* CdCu2SiS2Se2 in C2, Ga_Cd, substituted fraction x = 1/4: PET-OMat-S+D3(BJ) (machine-learned potential) substitution energy 0.8 eV
* AlNiLaMg, (110) thin film, ≈8-Å-thick layer with the outermost Al substituted by Tl, indices in the ordered crystal's lattice basis: PBEsol density of states within about 0.2 eV of the Fermi level 0.801 states/eV per atom
* Zn4S2SeTe in Pmm2, v_Se[0], 32-atom simulation cell: MN15 calculated widest gap near the Fermi level 3.291 eV, calculated gap between filled and empty levels 3.291 eV
* CrBa2F6 in Cmce: r²SCAN (remark: doubtful: two programs disagree under PBEsol) largest spin moment on one atom 3.738 μB
* dinickel germanide (Ni2Ge) in P63/mmc, Be_Ni (14-fold site), substituted fraction x = 1/24: PBEsol density of states within about 0.4 eV of the Fermi level 0.536 states/eV per atom
* CoSn4 in Ccce, (110) surface, 5.4 Å film: HSEsol calculated band gap 0.0 eV
* In7AsSb6 in R3m, v_In[0] (site 7 of 7), 42-atom simulation cell: r²SCAN mean outward shift of the defect site's first shell of neighbours -0.363 Å, largest shift of a host atom 0.374 Å
* Mo5V4 (110) in C2/m, film 3.7 angstroms in thickness: MACE-MPA-0 (machine-learned potential) surface energy 2.8 J/m2
* NiGaF6 in R-3: LDA density of states within about 0.4 eV of the Fermi level 0.414 states/eV per atom, spin polarisation near the Fermi level 56.07 %, largest spin moment on one atom 0.754 μB
* Al2Ir2Mn2VTa in P-4m2, Al_Mn[0], 32-atom simulation cell: HSE06 density of states within about 0.4 eV of the Fermi level 0.287 states/eV per atom
* Mo3Pd2N in P4132, S substituting for N, 1 in 4: r²SCAN lattice constant a 6.903 Å, mean distance from the doped site to its 6 nearest neighbours 2.328 Å, change in volume per atom 3.540 %
* YPdGa in Pnma, (001) surface, 15.0 Å film: r²SCAN surface energy 1.6 J/m2
* AlZnFe2 in I4/mmm, Hg_Zn, substituted fraction x = 1/9: r²SCAN density of states within about 0.4 eV of the Fermi level 0.561 states/eV per atom, spin polarisation near the Fermi level -40.26 %, net spin moment of the cell 42.99 μB, largest spin moment on one atom 2.568 μB
* GaZn3Ni3 in R-3m, Hg_Ga, substituted fraction x = 1/4: LDA density of states within about 0.4 eV of the Fermi level 0.441 states/eV per atom
* PdYBC, (100) thin film, ≈9-Å-thick layer, indices in the ordered crystal's lattice basis: AM05 work function 3.4 eV
* B4 magnesium selenide: PET-MAD-S 1.6 (machine-learned potential) volume 26 Å³/atom